Crystal  System  Theory  avg. NN distance r_NN [Å]  Thickness t measured between outermost atomic centres [Å]  Shortest interatomic distance between a substituted site and the remainder of the film [Å]
CaZn₂Al₂  (100)-cut slab, ~8 Å thick, outermost Al replaced by Si  DFT (PBEsol)  2.642  6.462  2.501